Computed values

ZnIn₂S₄ (zinc indium sulfide), 2D sheet, two monolayers stacked with a 180° twist, sulfur above deeper-lying sulfur by r2SCAN+D3(BJ) (remark: doubtful) => density of states within about 0.2 eV of the Fermi level 0.130 states/eV per atom
Si (silicon), 2D sheet, two monolayers in the same orientation, silicon above silicon by rev-vdW-DF2 => density of states within about 0.2 eV of the Fermi level 0.295 states/eV per atom, binding energy of the two layers 1.040 J/m²
PtClBr, sheet, two layers, parallel, Br over Br by PBE+D3(BJ) => density of states within about 0.2 eV of the Fermi level 1.872 states/eV per atom, binding energy of the two layers 0.387 J/m²
Pt2 Se1 Te1, 2D sheet, bilayer, parallel stacking, Se over Pt by PBE+D3(BJ) => density of states within about 0.2 eV of the Fermi level 0.565 states/eV per atom, binding energy of the two layers 0.695 J/m²
IrO₂ (iridium oxide), 2D sheet, 2L, θ = 0°, O aligned over a deeper O atom by r2SCAN+rVV10 => density of states within about 0.2 eV of the Fermi level 0.839 states/eV per atom
Be1 C1 S1 Si1, 2D sheet, bilayer, 180° twist, S on top of S by LDA (VWN) => density of states within about 0.2 eV of the Fermi level 0.086 states/eV per atom
VTe₂ (vanadium ditelluride), 2D sheet, two monolayers stacked with a 180° twist, tellurium above deeper-lying tellurium by PBE+D3(BJ) => density of states within about 0.2 eV of the Fermi level 0.624 states/eV per atom, spin polarisation near the Fermi level -9.20 %, largest spin moment on one atom 0.740 μB, binding energy of the two layers 0.591 J/m²
TiSSe, sheet, two layers, turned 180°, Se over S by PBE+D3(BJ) => density of states within about 0.2 eV of the Fermi level 0.237 states/eV per atom, binding energy of the two layers 0.353 J/m²
Al2 Ge1 I2, 2D sheet, bilayer, one layer rotated by 180°, I directly above Al by LDA (VWN) => density of states within about 0.2 eV of the Fermi level 0.219 states/eV per atom
TaS₂ (tantalum disulfide), 2D sheet by LDA => density of states within about 0.2 eV of the Fermi level 0.732 states/eV per atom
S1 Se1 V1, 2D sheet, bilayer, one layer rotated by 180°, Se directly above V by rSCAN => density of states within about 0.2 eV of the Fermi level 0.345 states/eV per atom, spin polarisation near the Fermi level 5.26 %, largest spin moment on one atom 1.015 μB
Br1 N1 Nb1, 2D sheet, bilayer, one layer rotated by 180°, Br directly above N by PBE+D3(BJ) => density of states within about 0.2 eV of the Fermi level 1.222 states/eV per atom, binding energy of the two layers 0.408 J/m²
NbS₂ (niobium disulfide), 2D sheet, bilayer, 180° twist, S on top of S by LDA => density of states within about 0.2 eV of the Fermi level 0.840 states/eV per atom, binding energy of the two layers 0.153 J/m²
NbSe2, sheet by rev-vdW-DF2 => density of states within about 0.2 eV of the Fermi level 0.923 states/eV per atom
TiSe2, sheet, two layers, parallel, Se over Ti by r2SCAN+D3(BJ) => density of states within about 0.2 eV of the Fermi level 0.234 states/eV per atom, binding energy of the two layers 0.357 J/m²
Ga1 In1 O2, 2D sheet, bilayer, one layer rotated by 180°, O directly above In by PBE (remark: doubtful) => density of states within about 0.2 eV of the Fermi level 0.091 states/eV per atom
Se1 Sn1 Te1, 2D sheet, bilayer, one layer rotated by 180°, Te directly above Sn by LDA => density of states within about 0.2 eV of the Fermi level 0.368 states/eV per atom
CoTe₂ (cobalt ditelluride), 2D sheet by LDA => density of states within about 0.2 eV of the Fermi level 0.646 states/eV per atom
Cr1 I1 P1, 2D sheet, bilayer, one layer rotated by 180°, P directly above Cr by LDA => density of states within about 0.2 eV of the Fermi level 0.669 states/eV per atom, spin polarisation near the Fermi level 68.18 %, largest spin moment on one atom 2.082 μB, binding energy of the two layers 0.408 J/m²
Hf1 S1 Te1, 2D sheet, bilayer, parallel stacking, S over Hf by LDA => density of states within about 0.2 eV of the Fermi level 0.351 states/eV per atom
ZrCl, sheet, two layers, parallel, Cl over Cl by PBE+D2 (remark: doubtful) => density of states within about 0.2 eV of the Fermi level 0.244 states/eV per atom
Bi1 Br1 In1 P1, 2D sheet, bilayer, one layer rotated by 180°, Bi directly above Br by LDA (remark: doubtful) => density of states within about 0.2 eV of the Fermi level 0.198 states/eV per atom
S1 Ta1 Te1, 2D sheet, bilayer, one layer rotated by 180°, S directly above Te by LDA => density of states within about 0.2 eV of the Fermi level 0.709 states/eV per atom
Ge2P2Te, sheet by PBE+D3(BJ) => density of states within about 0.2 eV of the Fermi level 0.371 states/eV per atom
HfTe₂ (hafnium ditelluride), 2D sheet, 2L, θ = 0°, Te aligned over a deeper Te atom by LDA => density of states within about 0.2 eV of the Fermi level 0.279 states/eV per atom
S1 Sn1 Te1, 2D sheet, bilayer, parallel stacking, Te over Sn by optB86b-vdW => density of states within about 0.2 eV of the Fermi level 0.412 states/eV per atom, binding energy of the two layers 0.369 J/m²
CuAl2S4, sheet, two layers, turned 180°, S over S by PBE+D3(BJ) => density of states within about 0.2 eV of the Fermi level 0.300 states/eV per atom, binding energy of the two layers 0.538 J/m²
Cd1 Se1 Si1 Te2, 2D sheet, bilayer, 180° twist, Te on top of Te by PBEsol (remark: doubtful) => density of states within about 0.2 eV of the Fermi level 0.369 states/eV per atom
FeBr2, sheet, two layers, parallel, Br over Br by LDA => density of states within about 0.2 eV of the Fermi level 0.871 states/eV per atom, spin polarisation near the Fermi level -99.99 %, largest spin moment on one atom 3.478 μB, binding energy of the two layers 0.097 J/m²
ZrTe₂ (zirconium ditelluride), 2D sheet, 2L, θ = 0°, Te aligned over a deeper Te atom by rev-vdW-DF2 => density of states within about 0.2 eV of the Fermi level 0.313 states/eV per atom
Se1 Te1 Zr1, 2D sheet, bilayer, one layer rotated by 180°, Se directly above Te by LDA => density of states within about 0.2 eV of the Fermi level 0.251 states/eV per atom
PtTe, sheet, two layers, parallel, Te over Te by r2SCAN => density of states within about 0.2 eV of the Fermi level 0.528 states/eV per atom